Calculated properties

According to r2SCAN, AlCoIrMn [P4/nmm] has a theoretical density of 10.72 g/cm3 and a mean NN distance of 2.551 angstrom.

According to r2SCAN, InRhCe [P-62m] (-1.5% biaxial strain in the (0001) plane) has a density of states within about 0.2 eV of the Fermi energy of 1.391 states/eV per atom, an E$_{strain}$ of 3.782 meV/atom and a mean biaxial stress (tension positive) of -1.342 GPa.

According to PET-OMat-S (machine-learned potential), Ga4PAsSb2 [I-42m] has an elastic stiffness constant C$_{44}$ of 43.12 GPa, a Voigt-Reuss-Hill Poisson ratio ν$_{VRH}$ of 0.240, an empirical-model Hv of 5.073 GPa, a longitudinal wave velocity of the polycrystalline aggregate of 4.423 km s⁻¹, a transverse wave speed c$_{T}$ in a polycrystalline solid of 2.587 km s⁻¹ and a Θ$_{D}$ (elastic) of 288.4 K.

According to TM, tricopper silicide (Cu$_{3}$Si) [Fm-3m] has a density of states within about 0.2 eV of the Fermi energy of 0.223 states/eV per atom and a Fermi velocity averaged over the Fermi surface of 10.84 10⁵ m/s.